Computed values

## anglesite (PbSO4) (Pnma), (001)-oriented surface, top layer O, then O and Pb, from the bulk band edges
DFT (r2SCAN) results
EA: 3.07 eV

## CdAs2 (I4122), (100)-oriented surface, top layer a half-occupied layer of Cd, then As, from the bulk band edges
r²SCAN+rVV10 results
EA: 3.94 eV

## Ta2O3(TeO3)2 (P21/c), V on Ta's site, site 4e at 0.37 0.0 0.6
r²SCAN with HSE06 band edges results
remark: further charges may be stable
300 K emission peak width (FWHM) for capture of a VBM hole by the -1 charge state: 0.65 eV

## forsterite (Mg2SiO4) (Pnma), interstitial H
hybrid DFT (HSE06) results
E(1+/1-) - E_VBM: 4.46 eV
E_CBM - E(1+/1-): 2.23 eV